First-principles data

4H-silicon carbide (space group P63mc, #186), iridium substitutional on carbon (Ir(C)), 4H, C k site, -1 charge state, off-center Ir by r2SCAN meta-GGA -> smallest eigenvalue of the on-site force-constant matrix of Ir 25.3 eV/Å², middle eigenvalue of the on-site force-constant matrix of Ir 25.8 eV/Å², Ir self-force constant along the stiffest principal axis 32.3 eV/Å²